Simulation summary

orthorhombic ZrPSe (Immm) was studied in optB88-vdW, where its atomic volume equals 20 Å3/atom.
VTi2SiC4 (P3m1) was studied in GFN1-xTB (tight binding), where its atomic volume equals 11 Å3/atom.
Au2Al2STeSe2 (C2, No. 5) was studied in PBEsol, where its atomic volume equals 24 Å3/atom.
trigonal NbWS$_{3}$Se (P3m1) was studied in rVV10, where its atomic volume equals 20 Å3/atom.